Calculated properties

compound; symmetry; functional; energy of formation [eV per atom]
TaCo4Cu; F-43m, no. 216; PET-OMat-S (machine-learned potential); -0.08